With r²SCAN, we obtain for B2CS in I-42d a rms displacement along one axis at 0 K (B) of 0.051 Å, a rms displacement along one axis at 0 K (C) of 0.046 Å and a rms displacement along one axis at 0 K (S) of 0.038 Å.